{"formula": "Rb12Th6Se19", "sg": "P1", "xc": "r2SCAN+rVV10", "crystallographic density Dx [g/cm^3]": 5.16, "decomposition energy (negative if stable) [meV/atom]": 32, "energy of cohesion [eV per atom]": 4.44}